Calculated properties

Crystal, Space group, Case, Method, Result
scandium niobate (ScNbO4), "Cmmm, #65", "ε = +1.6% along [100], all other strain components zero", HLE16, "mean electronic dielectric constant ε∞ 5.743; n_avg (long-wavelength limit, mean over directions) 2.396"
Sn4CuAuPd2, "P-3m1, #164", -, HSE06, enthalpy of formation -0.37 eV atom⁻¹
LiPt8, "I4/mmm, #139", lattice fixed to that of Pt8Cu, HISS, average DOS within approximately ±0.2 eV of the Fermi level 0.552 states/eV per atom
NbSc2SbO8, "Cmmm, #65", lattice fixed to that of Sc2BiSbO8, r²SCAN+rVV10, calculated lowest direct bandgap 1.725 eV